Calculated properties

Formula	Space group	System	Theory	Remark	Result
baddeleyite-type HfO2	-	pair made of substitutional Al on the Hf site and substitutional N on the O site, charge +3, at a 3-fold site of O, C1 symmetry, atom: the defect's Al, with 4 O and 1 N as neighbours	r2SCAN	-	largest eigenvalue of the on-site force-constant matrix (all other atoms held fixed) 29.3 eV/Å²; self-force constant along the middle principal axis with the rest of the lattice frozen 21.5 eV/Å²; on-site force constant along the softest direction (all other atoms fixed) 15.7 eV/Å²
the gas-phase ion-pair formation e⁻ + SF → S⁺ + F⁻ + e⁻	-	-	r2SCAN-D4//ωB97X-D3(BJ)	not checked against measurements	thermochemical threshold at 0 K 10.80 eV
adsorbate-free Co(0001) surface	-	ordered monolayer of the phosphonic acid C11H25O4P (R-PO(OH)2 → RPO3H* + ½ H2, R = 11-hydroxyundecyl), packing density 4.76 molecules/nm², 1 per supercell	rev-vdW-DF2	not checked against measurements; uncertain by about 0.2 μB	adsorption-induced change in the spin magnetic moment of the ferromagnetic slab 0.0 μB per molecule
a-Si3N4 with 4.3 NH2/nm² and 4.3 NH/nm²	-	reaction N-H* + HfI4 → N-HfI3* + HI, supercell area 1.16 nm², p_gas = 10 Pa	transition-state theory on optB88-vdW//r2SCAN+rVV10	r2SCAN+rVV10 missed its lab check on sticking probabilities; its edge-sharing tetrahedra may be unusually reactive; one patch of a glass that a learned potential made; the slab has a lower form	log10 of the reaction probability per surface collision at 250 °C 0.0
NH-covered Si/Ti-terminated C54-TiSi2(131) (a < b < c setting)	-	supercell area of 1.11 nm²	rev-vdW-DF2	-	eΦ at an adsorbate coverage of 7.2 per nm² 3.22 eV; average net Bader charge on each adsorbate at 7.2 nm^-2 -1.39 e; eΦ at an adsorbate coverage of 9.0 per nm² 2.80 eV; average net Bader charge on each adsorbate at 9.0 nm^-2 -1.44 e
gaseous ReOF4⁻	-	singlet, anion of: tetrafluorooxorhenium	ωB97M-V//ωB97X-D3(BJ)	-	S–T gap E_triplet − E_singlet (without ZPVE) 0.38 eV
a 5-atom Ru cluster on Si(111), with one CH3 on each top Si atom	-	lowest form found, unreacted with the surface	r2SCAN+rVV10	this method missed its lab check; a much lower form may have been missed; rests on an intact structure that is metastable against reacting with the surface	binding energy relative to separate adsorbed clusters of 3 and 2 atoms (positive if bound) 5.07 eV
bond cleavage in adsorbed SiH2Cl yielding SiH2* + Cl* on the Mo/Si termination of tetragonal MoSi2(110)	-	-	harmonic transition-state theory on optB88-vdW//rev-vdW-DF2	the same calculation in rev-vdW-DF2 missed its lab check on barriers	log10 of the rate constant of the forward reaction in s⁻¹ at 200 °C 11.4; log10 of the rate constant of the forward reaction in s⁻¹ at 300 °C 11.6; log10 of the rate constant of the forward reaction in s⁻¹ at 400 °C 11.7; log₁₀(k_−1/s⁻¹), reverse step, per site with θ = 1 for each reacting adsorbate, T = 300 °C 7.0
isolated neutral Cr–Mo diatomic system	-	most stable electronic state found, E = 0 for the dissociated atoms	scalar-relativistic LDA	not checked against measurements	energy relative to the separated atoms at R = 0.25 Å 10297.0 eV; energy relative to the separated atoms at R = 0.3 Å 6800.6 eV; energy relative to the separated atoms at R = 0.35 Å 4528.7 eV; energy relative to the separated atoms at R = 0.4 Å 3148.1 eV; energy relative to the separated atoms at R = 0.45 Å 2258.7 eV; energy relative to the separated atoms at R = 0.5 Å 1652.4 eV
AlNi	Pm-3m, No. 221	substitutional W on the Ni sublattice at an anti-phase boundary on (112), displacement vector 1/2[11-1]	PBEsol on r2SCAN geometries	not checked against measurements; may be too low, as whole planes slid	ΔE_seg (site adjacent to the fault plane, nearest position, negative = segregation favored) -0.749 eV
gas-phase dissociative ionization e⁻ + ZrCpF → ZrF⁺ + Cp + 2 e⁻	-	-	ωB97M-V//ωB97X-D3(BJ)	not checked against measurements	thermochemical threshold at 0 K 11.32 eV
aqueous cleavage of the Si-Cl bond of Si(OSiH3)(OH)2-Cl (a cluster model of SiO2 with leftover Cl) by water	-	microsolvated by 3 additional waters, in pure water, direct adduct-free channel	DLPNO-CCSD(T)/CBS//B3LYP-D4 plus ωB97M-V/SMD solvation	this method missed its lab check	relative Gibbs energy of the pre-reactive complex (25 °C, separated reactants as zero) 10.3 kJ/mol; Gibbs free energy of the transition state (Si–O formation, Si–Cl cleavage and H transfer) relative to the separated reactants at 25 °C 45.8 kJ/mol; ΔG of the product complex vs. separated reactants (25 °C) -13.8 kJ/mol
gaseous MoCl4Br⁻	-	triplet, anion of: bromotetrachloromolybdenum	r2SCAN-D4//ωB97X-D3(BJ)	the singlet is spin-contaminated, so the true gap is probably about twice this	E(singlet) − E(triplet) 0.38 eV
the 180° domain wall on (10-10) in wurtzite BeO	-	the zigzag inversion boundary IDB*	r2SCAN+rVV10	this method missed its lab check	dilatation normal to the domain wall 2 pm
Ru(C6H6) + HI → RuH(C6H6)I (gas phase, oxidative addition)	-	-	r2SCAN-D4//ωB97X-D3(BJ) (ωB97X-V for some structures)	the same calculation in ωB97M-V missed its lab check on activation energies	298 K activation enthalpy for the triplet channel measured from the separated-reactant asymptote -79.8 kJ/mol
I-atom loss on electron ionization of gaseous SiHCl2I (products: SiHCl2⁺ + I + 2 e⁻)	-	-	B2GP-PLYP-D3(BJ)//ωB97X-D3(BJ)	not checked against measurements	thermochemical threshold at 0 K 10.88 eV